Formula; Case; Theory; Remark; E_th (thermochemical, 0 K) [eV]
gas-phase EI fragmentation pathway CF3CF2CHF2 + e⁻ → CHF2CFCF3 + F⁺ + 2e⁻; parent molecule: 1,1,1,2,2,3,3-heptafluoropropane; B2GP-PLYP-D3(BJ)//ωB97X-D3(BJ); this method's mean absolute error is over its lab check's limit; 22.24